DFT results

formula & symmetry & system & functional & ionization energy [eV] \\
\hline
K2CdGeO4 & I-4 & (100) surface, 5.9 Å film & r2SCAN+D3(BJ)-ATM & 4.53 \\